Simulation summary

formula & system & functional & remark & activation free energy at 25 °C (largest rise from the reactants or any earlier minimum) [kJ mol⁻¹] \\
\hline
Si–O bond cleavage in Si(OH)2F-OSiH3 (a cluster model of SiO2) by H3PO4 together with H3O⁺ in aqueous solution & extra explicit H2O: 3, etchant: 1 mol/L, preassociated, mechanism: associative, path: alternative to lowest found & PBE0-D3(BJ)/SMD//B3LYP-D4 & this method missed its lab check & 62.4 \\